When GaSbAl4N2P4 (space group Cm, #8) is calculated with DFT (LDA), the hole mass (harmonic mean over directions) is 0.811 m_e.
We ran MACE-MPA-0 (machine-learned potential) on Nb6FeSb2 (space group P-62m, #189) and found that its lowest optical phonon at the zone centre (negative if imaginary) is 49.76 cm⁻¹.